| crystal | space group | theory | mean atomic volume [Å³ per atom] |
|---|---|---|---|
| trigonal BiNa₃As₆Se₁₂ | #147 | DFT-r2SCAN | 28.0 |
| rhombohedral In₂B₃N₃P₂ | #160 | r2SCAN+rVV10 | 11.9 |